First-principles data

Calculations on Hf₂P₂TeSe (No. 44) with hybrid DFT (HSE06) yield a theoretical Eg of 0.0 eV.
Calculations on GaPt₂Sc (No. 123) with rev-vdW-DF2 yield a theoretical Eg of 0.0 eV.
Calculations on PbFCl-type bismuth(III) oxybromide with hybrid DFT (HSE06) (remark: doubtful: it relaxed to a cell whose proportions differ from the given one's by over 8%) yield a theoretical Eg of 3.3 eV. When it is measured, the optical gap is 2.84 eV (Tauc plot).
With r2SCAN0, we obtain for Lu2S2Te (Immm) a theoretical Eg of 3.5 eV.
With hybrid DFT (HSE06), we obtain for Mg₄Rb₂KCsAs₄ (No. 107) a theoretical Eg of 1.8 eV.
Calculations on Pt₁₀RhIr (No. 139) with hybrid DFT (HSE06) yield a theoretical Eg of 0.0 eV.
Calculations on K2SnCl2I4 (C2/m) with rev-vdW-DF2 yield a theoretical Eg of 0.3 eV.
With TASK, we obtain for pyrite-type ruthenium(IV) sulfide a theoretical Eg of 1.0 eV. Experimentally, it has a band gap of 1.4 eV (laurite, approximate value).
With hybrid DFT (HSE06), we obtain for titanium(IV) oxide (No. 33) (+1% [010] uniaxial strain) a theoretical Eg of 4.9 eV. When unstrained TiO2 (phase not stated) is measured, the band gap is 3.0 eV (bulk).
With mTASK, we obtain for GaAlY₂N₄ (No. 12) a theoretical Eg of 2.1 eV.
Calculations on Cd₄MgSeTe₄ (No. 44) (in the unit cell of MgZn₄SeTe₄) with B3PW91 yield a theoretical Eg of 2.5 eV.
With hybrid DFT (HSE06), we obtain for Fe₂Pr (No. 227) a theoretical Eg of 0.0 eV.